Simulation summary

When YZrCu2Ga2 (P-6m2) is calculated with GGA-PBEsol, the E_f is -0.52 eV atom⁻¹.
We ran SCAN+rVV10 on TiMo7N8 (P-6m2) (remark: doubtful: it includes the strain energy of another functional's geometry) and found that its E_f is -0.71 eV atom⁻¹.
When Mo4Pd3Pt5 (C2) is calculated with vdW-DF-C09 (remark: doubtful: it includes the strain energy of another functional's geometry), the E_f is -0.31 eV atom⁻¹.
We ran r2SCAN+D3(BJ) on VSeSN3Cl2 (P-1) and found that its E_f is -0.34 eV atom⁻¹.
We ran PET-OMat-S (machine-learned potential) on Cs2KI3 (P-3m1) and found that its E_f is -1.64 eV atom⁻¹.
We ran GGA-PBEsol on Sc3Sn (Pm-3m) and found that its E_f is -0.47 eV atom⁻¹.
When Pd5Cu2Sb (I4/mmm) is calculated with GGA-PBEsol, the E_f is -0.28 eV atom⁻¹.
We ran BEEF-vdW on a sheet of CaMnCl4 (P2/m) (1 layer) (remark: doubtful: it includes the strain energy of another functional's geometry) and found that its E_f is -1.87 eV atom⁻¹.
When Sm3YRh4 (Im-3m) is calculated with r²SCAN, the E_f is -0.60 eV atom⁻¹.
We ran GGA-PBEsol on PdCu2Sn2 (P-6m2) and found that its E_f is -0.14 eV atom⁻¹.
When MnFe (P-3m1) is calculated with GGA-PBEsol, the E_f is 0.03 eV atom⁻¹.
When Hf4Ti3CN6 (R3m) is calculated with GGA-PBEsol, the E_f is -1.75 eV atom⁻¹.